DFT results

Zr3SnO8 [No. 215] / r²SCAN / bulk elastic modulus: 224 GPa
Na5Mn2AlF12 [No. 2] / r²SCAN+U / bulk elastic modulus: 50 GPa
zinc-blende GaN [No. 216] / r²SCAN / bulk elastic modulus: 197 GPa; vs experiment: GaN (hexagonal, P63mc): bulk modulus = 210 GPa (Voigt average of measured single-crystal stiffnesses)
HfFe6Sn6 [No. 191] / r²SCAN / bulk elastic modulus: 114 GPa
Na3Ag2AuS3 [No. 63] / r²SCAN / bulk elastic modulus: 20 GPa
NaLi2Al3(N3)3N3 [Pmn21] / r²SCAN+rVV10 / bulk elastic modulus: 68 GPa
Ba4CaCo2N4 [P21/c] / r²SCAN / bulk elastic modulus: 44 GPa
Ba4IrO6 [No. 167] / r²SCAN / bulk elastic modulus: 88 GPa
Ag2V2Te3 [No. 194] / r²SCAN / bulk elastic modulus: 63 GPa
BaRu2H6 [No. 227] / r²SCAN / bulk elastic modulus: 99 GPa
CuHgO2 [P21/c] / r²SCAN+U / bulk elastic modulus: 77 GPa
W2IrB2 [No. 71] / r²SCAN+rVV10 / bulk elastic modulus: 362 GPa
BaNd2MnSeS4 [No. 140] / r²SCAN / bulk elastic modulus: 61 GPa
Ba2Ni2Cu [No. 8] / r²SCAN / bulk elastic modulus: 29 GPa
LaBi2 [No. 12] / r²SCAN+rVV10 / bulk elastic modulus: 54 GPa
Ge2SeS [Pmc21] / r²SCAN / bulk elastic modulus: 23 GPa
HgZnSnTe4 [P-421m] / r²SCAN+rVV10 / bulk elastic modulus: 30 GPa
Nb3C2N [No. 194] / r²SCAN / bulk elastic modulus: 310 GPa
Zn4Si10O23F2 [No. 5] / r²SCAN / bulk elastic modulus: 41 GPa
Mn2CoB [Pnma] / r²SCAN / bulk elastic modulus: 126 GPa
Mg2Pd2GeTe [P-4m2] / r²SCAN+rVV10 / bulk elastic modulus: 89 GPa
Be8GeSi2As2Se7 [Pmn21] / r²SCAN / bulk elastic modulus: 80 GPa
LaCuO3 [No. 167] / r²SCAN / bulk elastic modulus: 175 GPa
Y3CO [No. 12] / r²SCAN / bulk elastic modulus: 96 GPa
LiSr6Ga6TaO18 [No. 148] / r²SCAN / bulk elastic modulus: 51 GPa
Be2Ge5N8 [No. 62] / r²SCAN / bulk elastic modulus: 169 GPa
Ir2Si3Te3 [No. 148] / r²SCAN+rVV10 / bulk elastic modulus: 119 GPa
Al2Si2O7 [No. 12] / r²SCAN / bulk elastic modulus: 195 GPa
Ti2SiN [No. 194] / r²SCAN / bulk elastic modulus: 193 GPa
LiCu3Tc6Te3S8 [No. 167] / r²SCAN / bulk elastic modulus: 40 GPa
NaBiSe2 [R-3m] / r²SCAN+rVV10 / bulk elastic modulus: 41 GPa
Ca2CuTaO6 [No. 14] / r²SCAN+U / bulk elastic modulus: 169 GPa